## the reaction cyclo[C(CH2CH2)CH(O)CHCHCHCH]* → cyclo[C(CH2CH)CH(O)CHCHCHCH]* + H* on Ru(10-11)
rev-vdW-DF2 results
remark: not checked against measurements
energy change of the surface reaction, each species adsorbed on its own: -0.36 eV

## bare a-InGaZnO4, etch step *Zn + *OH + HF(g) → *Zn-F + H2O(g) (HF turning OH into H2O, with its F going to Zn; once the site has reacted with 1 HF), cell area 1.16 nm²
ωB97M-V//r2SCAN+rVV10 results
remark: not checked against measurements; one patch of a glass that a learned potential made; other bonds change too
energy change of reaction, separated reactants to products after desorption: 0.46 eV
energy of the adsorbed products relative to the separated reactants, before desorption: -1.38 eV
E_des(product): 1.84 eV

## reaction Mo(CH3C(CH2)(CH3)N)((CH3)3CN)* → Mo((CH3)3CN)* + CH3C(CH2)(CH3)N* on Si-terminated hexagonal MoSi2(10-11)
rev-vdW-DF2 results
remark: this method puts whole depositions too far uphill
energy change of the surface reaction, each species adsorbed on its own: 0.12 eV

## scission of CH2* into CH* and H* on the (100) face of the δ phase of Ni2Si terminated by Ni (axes b < a < c)
optB88-vdW//rev-vdW-DF2 results
remark: not checked against measurements
energy change of the surface reaction, each species adsorbed on its own: 0.33 eV

## conversion of cyclo[CH(CH3)CH2CH2CH2CH2]* to cyclo[C(CH3)CH2CH2CH2CH2]* + H* over PtSi(011) (Si-terminated, axes chosen so that b < a < c)
r2SCAN+rVV10//rev-vdW-DF2 results
remark: not checked against measurements
energy change of the surface reaction, each species adsorbed on its own: -1.29 eV

## reaction Ni(tmeda)(CH3)Cl* → Ni(tmeda)Cl* + CH3* on Al/Ni-terminated NiAl(110), tmeda: tetramethylethylenediamine
optB88-vdW//rev-vdW-DF2 results
remark: this method puts whole depositions too far uphill; a bond is so stretched that an adsorbate may be little more than its pieces
energy change of the surface reaction, each species adsorbed on its own: -0.62 eV

## the reaction Al(CH3)ClF* → AlClF* + CH3* on Al-terminated Al3Ta(110)
RPBE//rev-vdW-DF2 results
remark: this method puts whole depositions too far uphill
energy change of the surface reaction, each species adsorbed on its own: 0.61 eV

## the reaction CO2* → CO* + O* on Ir(211)
r2SCAN+rVV10//rev-vdW-DF2 results
remark: not checked against measurements
energy change of the surface reaction, each species adsorbed on its own: -1.40 eV